Computed values

rhombohedral WRu4Ga3 in R-3m by the Boltzmann equation for a metal (on r2SCAN's electron-phonon coupling, with PBEsol's spin-orbit correction) -> mean free path of electrons at 300 K in r2SCAN, with any correction for spin-orbit coupling 10.4 nm, phonon-limited resistivity at 300 K in r2SCAN, with any correction for spin-orbit coupling 20.10 μΩ cm, resistivity at 300 K of a square wire 8 nm wide in r2SCAN, with any correction for spin-orbit coupling 39.3 μΩ cm, Drude lifetime of the electrons at 300 K in r2SCAN, with any correction for spin-orbit coupling 21.0 fs, ratio of the highest to the lowest resistivity by direction 1.52, phonon-limited resistivity at 300 K along the best direction 17.81 μΩ cm
orthorhombic CaPdZn in Pnma by phonons alone in r2SCAN, at 300 K -> mean free path of electrons at 300 K in r2SCAN, with any correction for spin-orbit coupling 14.1 nm, phonon-limited resistivity at 300 K 11.10 μΩ cm